- PbSnSe2 (space group #166): SCAN (remark: doubtful: so small a gap may close between the k-points) calculated energy gap 0.02 eV
- Ge2HfTiO6 (space group #225): RPBE calculated energy gap 1.79 eV
- WMo (space group #38), +0.75% uniaxial strain along [010]: PBEsol calculated energy gap 0.00 eV
- Al2B3P5 (space group #160): HSEsol calculated energy gap 0.89 eV